Calculated properties

crystal & case & theory & remark & mean length of the stretching bonds [Å] & Cartesian force constant between the bond's two atoms (along the bond) [eV/Å²] & share of the named motion in the band [%] \\
\hline
OH-terminated amorphous SiO2 (4.1 OH nm⁻²) & band of the Si-O stretch of OH bonded to Si (mixed with the motion of the slab's own bonds; 4 modes per cell) at the reacting site before the step O-H* + SiMe3(NC4H8) → O-SiMe2(NC4H8)* + CH4, cell covering 1.5 square nanometres & r2SCAN+rVV10 & one small patch, and a learned potential made the glass & 1.618 & 28.2 & 79 \\